{"compound": "monoclinic ZrO2", "space_group": "P21/c", "system": "Ir on Zr's site, charge -1, atom: Zr with 7 O at 2.05 to 2.31 Å, 3.7 Å from the defect", "method": "r2SCAN meta-GGA", "net Bader charge on Zr in the ground state [e]": 2.65, "Zr Bader charge variation ΔQ with respect to the perfect lattice [e]": -0.01}
{"compound": "ordered Hf0.5Zr0.5O2", "space_group": "Pc", "system": "substitutional C impurity at the O site neighboring a substitutional C impurity at the O site (C(O)–C(O)), orthorhombic (polar), alternating (001) atomic layers of Hf and Zr, defect charge 0, site 1 bond lengths O–Hf 2.12–2.24 Å (×2) and O–Zr 2.15–2.26 Å (×2), site 2 bond lengths O–Hf 2.13–2.25 Å (×2) and O–Zr 2.13–2.26 Å (×2)", "method": "r2SCAN meta-GGA", "⟨q_Bader⟩ over 2 Zr atoms at 2.1 Å from the defect centre [e]": 2.45, "net atomic charge from Bader analysis for one O atom 2.7 Å from the center of the defect [e]": -1.31, "⟨q_Bader⟩ over 2 O atoms at 2.9 Å from the defect centre [e]": -1.31, "net atomic charge from Bader analysis for one Hf atom 2.9 Å from the center of the defect [e]": 2.61, "net atomic charge from Bader analysis for one Hf atom 3.0 Å from the center of the defect [e]": 2.62, "⟨q_Bader⟩ over 2 O atoms at 3.0 Å from the defect centre [e]": -1.34}